DFT results

sublimation of 1/4 mol of solid Ta4F20 to give 1 mol of gaseous TaF5, molecular crystal, space group C2/m, 1 formula unit per primitive cell | rev-vdW-DF2 (remark: this method missed its lab check on differences between like compounds) | ΔZPE of sublimation: -3.0 kJ/mol
amorphous oxide of In and Ga in the atomic ratio 3:1, In atom (bonded to 5 O; 3.95 Å from the defect) at an O vacancy (charge 0; the missing O was bonded to 3 In; nearest metals In at 1.7 Å, In at 2.0 Å, In at 2.1 Å, In at 3.7 Å and In at 3.7 Å) | r²SCAN (remark: not checked against measurements; a learned potential made the glass; the structure isn't a minimum in HSE06; it may ionize in a larger cell; with the core hole its sign may differ) | initial-state In 1s core-level shift (CLS) from the mean In binding energy in the defect-free film: 0.05 eV | change in the atom's initial-state In 1s binding energy on introducing the defect: 0.02 eV
Ge in Fd-3m, slip by 1/6[11-2] on (111), in the glide set | r²SCAN (remark: not checked against measurements) | unstable stacking energy, atoms relaxed only perpendicular to the fault plane: 1656 mJ/m² | fractional slip displacement at the energy maximum, relaxed only along the plane normal: 0.5 | τ_max (relaxed only along the normal): 22.69 GPa | generalized stacking fault energy (GSFE) at the end of the slip path, relaxed only normal to the fault plane: 77.7 mJ/m²
monoclinic ZrO2 in No. 14, vacancy on the Zr sublattice, net spin 0 μB at charge -2 and 1 μB at charge -3, in a metastable form at charge -2 | HISS (remark: one charge is never the lowest (negative U); a lower electronic state was found; one vibration describes it poorly; from an extrapolated curve; such barriers missed their lab check, and real ones can be far lower) | Marcus barrier for electron capture in charge state -2: 0.00 eV
Ni–Sb pair (neutral atoms, isolated), lowest electronic state found, relative to the separate atoms | scalar-relativistic r2SCAN (remark: not checked against measurements) | pair potential V(r) at r = 0.7 Å: 659.5 eV | pair potential V(r) at r = 0.8 Å: 403.4 eV | pair potential V(r) at r = 0.9 Å: 253.5 eV | pair potential V(r) at r = 1 Å: 158.3 eV | pair potential V(r) at r = 1.1 Å: 97.87 eV | pair potential V(r) at r = 1.2 Å: 60.64 eV
gas-phase dissociative ionization e⁻ + Mo(EtCp)(NO) → Mo(EtCp)⁺ (rearranged) + NO + 2 e⁻ | r2SCAN-D4//ωB97X-D3(BJ) (remark: not checked against measurements; a ground state's spin is unsure) | 0 K thermochemical threshold energy: 9.53 eV
thermal ALD of RhAl on Al/Rh-terminated RhAl(110) from [RhCl(CO)2]2, then Al(N(CH3)2)3, then H2, doses: 10 Pa for 2 s then 100 Pa for 10 s then 100 Pa for 10 s, with 5 s purges | a mean-field microkinetic model on r2SCAN+rVV10//rev-vdW-DF2 (worse than guessing on published processes) (remark: this model missed its lab check; growth from the precursor alone may be false; the model has no sink for the precursor's carbon, so any that stays limits growth; self-limited growth, with solid C favoured) | net Al deposition per ALD cycle at 200 °C: 5.3 atoms/nm² | net Rh deposition per ALD cycle at 200 °C: 5.3 atoms/nm²
AgSbTe2 in P4/mmm, r2SCAN structure | LAK (remark: without dispersion, so weakly bound layers or chains may lie too far apart; the lattice has imaginary phonons at 295 K in one or more functionals) | (ρ₀λ)_a, constant mean free path: 17.6 ×10⁻¹⁶ Ω m² | ρ₀λ product along c (constant mean free path approximation): 25.8 ×10⁻¹⁶ Ω m² | ρλ (constant λ, from direction-averaged σ): 19.7 ×10⁻¹⁶ Ω m²
AbbA BccB-stacked parallel InSe bilayer, under a vertical pressure of 4 GPa, sites lettered from the bottom, anions in capitals | rev-vdW-DF2 with spin-orbit coupling (remark: not checked against measurements) | electrostatic potential offset Δφ of the upper layer relative to the lower (averaged over atomic positions): -13.9 mV
alpha-quartz SiO2 in No. 154, substitutional B on the Si site, charge +1, spin 1, about C2 symmetry, nucleus: Si with 4 O at 1.60 to 1.66 Å, 3.55 Å from the atom with the most spin, mean of 2 alike | r2SCAN on HSE06 geometries (remark: a lower, rearranged state exists; HSE06, which gave the structure, may spread the hole too far) | spin density integrated over the atom's Voronoi cell: -0.002 electrons
gas-phase reaction B(OtBu)3 + HF → BF(OtBu)2 + tBuOH | PBE0-D3(BJ) (remark: not checked against measurements; the barrier from the reactants' complex may be much higher) | one-step activation enthalpy at 298 K relative to the separated reactants: 64.0 kJ/mol | activation entropy at 298 K and 1 bar for a single step, relative to separated reactants: -140 J/(mol K)
m-HfO2 (110) slab in vacuum (P21/c, 8 cation layers), at +1.5% biaxial strain, bare | r2SCAN+rVV10 (remark: this method missed its lab check) | cation interlayer relaxation Δd_1,2 vs. bulk (counted from the surface inward, top and bottom averaged): -17.6 % | cation interlayer relaxation Δd_2,3 vs. bulk (counted from the surface inward, top and bottom averaged): 7.6 % | cation interlayer relaxation Δd_3,4 vs. bulk (counted from the surface inward, top and bottom averaged): -5.6 % | cation interlayer relaxation Δd_4,5 vs. bulk (counted from the surface inward, top and bottom averaged): 3.1 %